At the r2SCAN level, half-Heusler CoGeV shows a static relative permittivity of 40.1. At the r2SCAN level, Ba3InO6Rh [R-3c] shows a static relative permittivity of 14.5. According to r²SCAN+U and PBEsol+U, Ca2CoHfO6 [P21/c] has a static relative permittivity of 24.1. At the r2SCAN level, O6PtSnSr2 [P21/c] shows a static relative permittivity of 14.4. At the r2SCAN level, B2F2O3Sn [P31m] shows a static relative permittivity of 10.8. According to r²SCAN+U and HSE06, ZnNiScO4 [C2/c] has a static relative permittivity of 12.2. In the lab, NbO2 (low-temperature tetragonal, I41/a) shows a static permittivity of 17.5 (along c, 298 K, IR reflectance oscillator fit). At the r2SCAN level, NbO2 [P21/c] shows a static relative permittivity of 35.9. According to r2SCAN, NdS6Tm3 [P21/m] has a static relative permittivity of 15.4. According to r²SCAN+U+rVV10 and HSE06, Rb4MnBr6 [R-3c] has a static relative permittivity of 5.8. At the r²SCAN and r²SCAN+rVV10 level, AlBa2BiTe5 [Cmc21] shows a static relative permittivity of 21.7. At the r2SCAN level, MoN3Y [C2/c] shows a static relative permittivity of 17.5. According to r²SCAN and r²SCAN+rVV10, GeRb2S3 [C2/m] has a static relative permittivity of 6.8.